First-principles data

KSiAsTe in Pca21 | hybrid DFT (HSE06) | computed band gap Eg: 2.11 eV